r²SCAN predicts that SrPdIn6 [P4/mmm] has a shortest In–In bond length of 2.76 angstrom, a minimum palladium–indium bond distance d_min of 2.81 angstrom and a minimum strontium–indium bond distance d_min of 3.63 angstrom.

r²SCAN gives monoclinic Y3Pd2Ge4 [C2/m] a minimum palladium–germanium bond distance d_min of 2.51 angstrom and a minimum yttrium–germanium bond distance d_min of 2.91 angstrom.

r²SCAN predicts that tetragonal Ni2PtAl3 [P4/mmm] has a minimum nickel–aluminum bond distance d_min of 2.48 angstrom and a minimum platinum–aluminum bond distance d_min of 2.64 angstrom.

r²SCAN predicts that rhombohedral NaCu6Se4 [R-3m] has a minimum copper–selenium bond distance d_min of 2.38 angstrom and a minimum sodium–selenium bond distance d_min of 3.00 angstrom.

r2SCAN+rVV10 predicts that monoclinic Rb2Pa2NpSe6 [C2/m] has a minimum protactinium–selenium bond distance d_min of 2.89 angstrom, a minimum neptunium–selenium bond distance d_min of 2.95 angstrom and a minimum rubidium–selenium bond distance d_min of 3.44 angstrom.

r²SCAN predicts that tetragonal KAc2AlO5 [I4/mcm] has a minimum aluminum–oxygen bond distance d_min of 1.77 angstrom, a minimum actinium–oxygen bond distance d_min of 2.47 angstrom and a minimum potassium–oxygen bond distance d_min of 2.76 angstrom.

r²SCAN gives triclinic Ag2HgAuF8 [P-1] a minimum gold–fluorine bond distance d_min of 1.95 angstrom, a minimum silver–fluorine bond distance d_min of 2.17 angstrom and a minimum mercury–fluorine bond distance d_min of 2.23 angstrom.

r²SCAN gives hexagonal Y3NiAl3Sn2 [P-62m] a minimum nickel–aluminum bond distance d_min of 2.65 angstrom, a minimum yttrium–nickel bond distance d_min of 2.79 angstrom and a minimum aluminum–tin bond distance d_min of 2.93 angstrom.

r²SCAN predicts that rhombohedral Sc4Pt3Sn [R-3m] has a minimum scandium–platinum bond distance d_min of 2.73 angstrom and a minimum scandium–tin bond distance d_min of 2.96 angstrom.

r²SCAN gives tetragonal AgAuGa2S4 [I-4] a minimum gallium–sulfur bond distance d_min of 2.29 angstrom, a minimum gold–sulfur bond distance d_min of 2.52 angstrom and a minimum silver–sulfur bond distance d_min of 2.54 angstrom.

r2SCAN+U gives AcFe3(BO3)4 [R32] a minimum boron–oxygen bond distance d_min of 1.36 angstrom, a minimum iron–oxygen bond distance d_min of 1.95 angstrom and a minimum actinium–oxygen bond distance d_min of 2.50 angstrom.

r2SCAN+rVV10 predicts that monoclinic La6Si2Te3S [C2/m] has a minimum lanthanum–silicon bond distance d_min of 2.97 angstrom, a minimum lanthanum–sulfur bond distance d_min of 3.04 angstrom and a minimum lanthanum–tellurium bond distance d_min of 3.27 angstrom.

r²SCAN gives tetragonal Sr2Pt4Sn3Sb [P-4m2] a minimum platinum–tin bond distance d_min of 2.66 angstrom, a minimum platinum–antimony bond distance d_min of 2.70 angstrom and a minimum strontium–platinum bond distance d_min of 3.48 angstrom.

r2SCAN+rVV10 gives NiAu2(NH3)2(CN)4 [C2/c] a minimum nitrogen–hydrogen bond distance d_min of 1.02 angstrom, a minimum carbon–nitrogen bond distance d_min of 1.16 angstrom, a minimum gold–carbon bond distance d_min of 1.97 angstrom and a minimum nickel–nitrogen bond distance d_min of 2.05 angstrom.

r2SCAN+rVV10 gives Rb3Mg2USe6 [C2/m] a minimum uranium–selenium bond distance d_min of 2.77 angstrom, a minimum magnesium–selenium bond distance d_min of 2.79 angstrom and a minimum rubidium–selenium bond distance d_min of 3.38 angstrom.

r²SCAN gives orthorhombic Ti3Pd2In3 [Immm] a minimum titanium–palladium bond distance d_min of 2.76 angstrom, a minimum palladium–indium bond distance d_min of 2.77 angstrom, a shortest Ti–Ti bond length of 3.00 angstrom and a shortest In–In bond length of 3.01 angstrom.

r2SCAN+rVV10 gives monoclinic Cs2Ce2PuSe6 [C2/m] a minimum plutonium–selenium bond distance d_min of 2.90 angstrom, a minimum cerium–selenium bond distance d_min of 2.93 angstrom and a minimum cesium–selenium bond distance d_min of 3.62 angstrom.

r2SCAN+rVV10 predicts that C4H6AgN3O3S [P-1] has a minimum carbon–hydrogen bond distance d_min of 1.09 angstrom, a minimum oxygen–nitrogen bond distance d_min of 1.25 angstrom, a minimum carbon–nitrogen bond distance d_min of 1.31 angstrom, a minimum carbon–sulfur bond distance d_min of 1.72 angstrom and a minimum silver–nitrogen bond distance d_min of 2.23 angstrom.

r²SCAN gives rhombohedral RaReF6 [R-3m] a minimum rhenium–fluorine bond distance d_min of 1.96 angstrom and a minimum radium–fluorine bond distance d_min of 2.86 angstrom.

r2SCAN+rVV10 predicts that Na2LaTmTe4 [P2/m] has a minimum thulium–tellurium bond distance d_min of 3.06 angstrom, a minimum sodium–tellurium bond distance d_min of 3.17 angstrom and a minimum lanthanum–tellurium bond distance d_min of 3.19 angstrom.

r²SCAN gives TaPd12Al3 [P4/mmm] a minimum palladium–aluminum bond distance d_min of 2.67 angstrom, a shortest Pd–Pd bond length of 2.74 angstrom and a minimum tantalum–palladium bond distance d_min of 2.74 angstrom.

r²SCAN gives rhombohedral SrAu6Ge3 [R3] a minimum gold–germanium bond distance d_min of 2.47 angstrom and a minimum strontium–germanium bond distance d_min of 3.10 angstrom.

r2SCAN+rVV10 gives tetragonal K2PbSnTe4 [I-42m] a minimum tin–tellurium bond distance d_min of 2.79 angstrom, a minimum lead–tellurium bond distance d_min of 3.17 angstrom and a minimum potassium–tellurium bond distance d_min of 3.52 angstrom.

r²SCAN predicts that orthorhombic Ba3Ga2Si3 [Cmcm] has a minimum gallium–silicon bond distance d_min of 2.52 angstrom and a minimum barium–silicon bond distance d_min of 3.14 angstrom.